Simulation summary

Compound & Symmetry & System & Theory & Result \\
\hline
Sr$_2$CuO$_2$Cl$_2$ & I4/mmm & uniaxial strain ε = +1% along [110] & DFT-r2SCAN & density of states within about 0.2 eV of the Fermi level 0.123 states/eV per atom; energy relative to the unstrained cell 0.777 meV/atom; uniaxial stress, positive in tension 1.504 GPa \\
PdGe4 & P3121 & - & r²SCAN+rVV10 & calculated band gap 0.00 eV \\